Crystal  System  Method  Remark  Result
R3m phase of InGaZnO₄ with tantalum impurities occupying 4% of the indium lattice sites (4.9×10²⁰ per cm³)  crystal with Ga and Zn in separate layers, periodic array of neutral dopants, at the undoped r2SCAN lattice, no spin-orbit coupling  LAK on r²SCAN geometries  the same calculation in HSE06 missed its lab check  rigid-band blue shift of the absorption edge of the undoped host at the same electron density 1.119 eV; Drude effective mass of the dopant-free host with as many conduction electrons, modelled with rigid bands 0.417 m0; unscreened ħω_p (undoped host, rigid bands, same electron concentration) 1.80 eV
N-substituted ZnTe (F-43m, Te-site dopant fraction 6.25%, dopant concentration 1.1×10²¹ cm⁻³)  periodic array of neutral dopants, at the undoped r2SCAN+rVV10 lattice, no spin-orbit coupling  HSE06 on r²SCAN geometries  this method missed its lab check  increase in the optical gap ΔEg,opt -0.144 eV; hole optical effective mass 0.565 m0; plasma energy Ep without background dielectric screening 1.65 eV
GaSb (F-43m) with Cd on 3.12% of the Ga sites (5.5×10²⁰ cm⁻³)  periodic array of neutral dopants, at the undoped r2SCAN+rVV10 lattice, no spin-orbit coupling  LAK on r²SCAN geometries  the same calculation in HSE06 missed its lab check  increase in the optical gap ΔEg,opt 0.417 eV; hole optical effective mass 0.330 m0; plasma energy Ep without background dielectric screening 1.52 eV
calcium-doped InAs (F-43m) with a dopant concentration of 5.6×10²⁰ atoms/cm³ (3.12% of the indium replaced)  periodic array of neutral dopants, at the undoped r2SCAN+rVV10 lattice, no spin-orbit coupling  HSE06 on r²SCAN geometries  this method missed its lab check  increase in the optical gap ΔEg,opt 0.458 eV; hole optical effective mass 0.506 m0; plasma energy Ep without background dielectric screening 1.23 eV